{"formula": "NbSi2 on InGaAs2(110)", "xc": "r2SCAN with HSE06 band edges", "remark": "this method failed a lab check: a barrier's change between two contacts on one III–V crystal; this method failed a lab check: a barrier's change between two nitrides or other such compounds on Si or Ge", "n-type Schottky barrier [eV]": -0.0309, "p-type Schottky barrier [eV]": 0.550}
{"formula": "Nb3Ge (100) on BaSe3 (001)", "xc": "r2SCAN+rVV10 with HSE06 band edges", "remark": "this method failed a lab check: a barrier's change between two metals on one substrate", "n-type Schottky barrier [eV]": 1.41, "p-type Schottky barrier [eV]": 0.449}
{"formula": "LaSb (100) on LiBr (110)", "xc": "r2SCAN+rVV10 with HSE06 band edges", "remark": "this method failed a lab check: a barrier's change between two metals on one substrate", "n-type Schottky barrier [eV]": 2.34, "p-type Schottky barrier [eV]": 3.79}
{"formula": "a-Ta0.9Si0.1O2.45–4H-SiC interface", "xc": "r2SCAN with hybrid band edges", "remark": "a learned potential made the glass; this method failed a lab check: barrier for electrons", "electron barrier height [eV]": 0.313}
{"formula": "NbSe2 (0001) on YVO4 (100)", "xc": "r2SCAN+rVV10 with HSE06 band edges", "remark": "this method failed a lab check: a barrier's change between two metals on one substrate", "n-type Schottky barrier [eV]": 1.80, "p-type Schottky barrier [eV]": 2.65}
{"formula": "monolayer arsenene on TaS2", "xc": "r2SCAN+rVV10 with HSE06 band edges", "remark": "this method failed a lab check: a barrier's change between two contacts, against spectra", "n-type Schottky barrier [eV]": 1.94, "p-type Schottky barrier [eV]": 0.169}
{"formula": "CoSi/CdTe (001)", "xc": "r2SCAN with HSE06 band edges", "remark": "this method failed a lab check: a barrier's change between two contacts on one III–V crystal; this method failed a lab check: a barrier's change between two nitrides or other such compounds on Si or Ge", "n-type Schottky barrier [eV]": 0.382, "p-type Schottky barrier [eV]": 0.861}
{"formula": "PdSb2 (100) on ZnF2 (110)", "xc": "r2SCAN+rVV10 with HSE06 band edges", "remark": "this method failed a lab check: a barrier's change between two metals on one substrate", "n-type Schottky barrier [eV]": 2.03, "p-type Schottky barrier [eV]": 4.12}